DFT results

SrCu2O3 (Cmmm), Ce substituting for Sr, 1 in 6 by PBEsol => length of lattice vector a 3.951 angstrom, lattice parameter b 11.38 angstrom, c-axis length 3.426 angstrom, doped-site bond distance d$_{avg}$, averaged over the 8 nearest neighbours 2.426 angstrom, volume change per atom -1.288 %
ZnSiO3 (Ibam), Ga substituting for Si, 1 in 8 by HSE06 => length of lattice vector a 9.269 angstrom, lattice parameter b 11.12 angstrom, c-axis length 5.499 angstrom, doped-site bond distance d$_{avg}$, averaged over the 4 nearest neighbours 1.810 angstrom, volume change per atom 1.147 %
Cu2ZnSnSe4 (I-42m), Na substituting for Sn, 1 in 4 by PBEsol (remark: doubtful) => total spin moment per cell 0.329 μB, maximum site-projected spin moment 0.017 μB
GaRhSb (F$\bar{4}$3m), neutral vacant antimony site ($\mathrm{Va_{Sb}}$), periodic cell with 24 atoms by r2SCAN => average displacement of first-nearest-neighbor atoms away from the defect site 0.072 angstrom, max. displacement of host atoms 0.099 angstrom
Cs2NaTiF6 (Fm-3m), (110) surface, 12.3 Å film by r2SCAN (remark: doubtful: the reference from which the result counts may be unsound) => specific surface energy 0.22 J/m²
La2Zr3Zn2 (R3m), (11-20) surface, 5.1 Å film by vdW-DF-cx => vacuum work function 2.35 eV
Ti3Co4Ag (C2/m) by LDA => density of states within about 0.4 eV of the Fermi energy 0.806 states/eV per atom
B$_{6}$CrHf$_{2}$ (P6/mmm) by HSE06 (remark: doubtful: it includes the strain energy of another functional's geometry) => formation energy per atom -0.74 eV atom⁻¹
Sc4Mo4B5C (P1) by r²SCAN+D3(BJ) => theoretical band gap E$_{g}$ 0.00 eV
IrIn (C2/m), (100) surface, 17.4 Å film by HSE06 (remark: doubtful: it includes the strain energy of another functional's geometry) => specific surface energy 1.99 J/m²
Co$_{3}$IrNi (Cm) by PBEsol => atomic volume 11.4 A^3/atom
Zr2Ti4MoN7 (C2/m) by PBEsol => density of states within about 0.4 eV of the Fermi energy 0.435 states/eV per atom, isotropic shear modulus μ (Hill approximation) 164.1 GPa, E$_{Hill}$ 413.4 GPa, Poisson's ratio (Hill) 0.260, polycrystalline longitudinal sound velocity 8.724 km s⁻¹, transverse acoustic velocity v$_{T}$ in polycrystalline form 4.970 km s⁻¹
MgF2, (110) film, about 10 Å thick, with Br for the outermost F by r²SCAN+D3(BJ)-ATM => VBM depth below vacuum 5.15 eV
Rh2Pt (Pnma) by r2SCAN => atomic volume 14.2 A^3/atom
Sc$_{2}$Se (Pnma), (100) surface, 10.8 Å thick film by HSE12 => density of states within about 0.2 eV of the Fermi energy 0.502 states/eV per atom
ordered CuI$_{0.75}$Cl$_{0.25}$ (P$\bar{4}$3m), neutral vacant copper site ($\mathrm{Va_{Cu}}$), 32-atom supercell, elemental reference states by r2SCAN => ΔE$_{f}$ -0.54 eV